Computed values

Compound	Space group	Case	Functional	Volume [Å³ per atom]
Ta₂NbSe₂Te₄	No. 8	+0.75% uniaxial strain along [001]	PBE+D3(BJ)	24
TiSi₃O₈	No. 160	-4.5% uniaxial strain along [1-100]	PET-OMat-S (machine-learned potential)	17
ordered W₀.₅Mo₀.₅O₃	No. 65	at 5 GPa	r2SCAN	15
Sn₃CdO₄	No. 99	-	rev-vdW-DF2	19
dicalcium stannide	No. 194	-	MACE-MPA-0 (machine-learned potential)	30
RuCoCu₄Al₆	No. 10	at 3 GPa	PW91	14
TlCu4S3	P4/mmm	-	PBE	18
ordered Sn₀.₇Si₀.₃	No. 44	+1% biaxial strain in the (001) plane	PET-OMAD-S (machine-learned potential)	24
TiNbRu₂	No. 123	-0.75% uniaxial strain along [110]	PET-OMat-S (machine-learned potential)	15
ordered BiTe₀.₂₅Se₀.₇₅	No. 166	+1% biaxial strain in the (0001) plane	LDA	28
SnSi11	P3m1	-	LDA	21
Pd5B	I4/mmm	-1.2% uniaxial strain along [110]	PET-OMAD-S (machine-learned potential)	14